Crystal	Space group	Method	Result
CoNi4Pd5	P-6m2	GGA-PBEsol	calculated band-gap energy 0.00 eV
VCl2I2	Cmmm	PET-OMat-S+D3(BJ) (machine-learned potential)	mean atomic volume 27.9 A^3/atom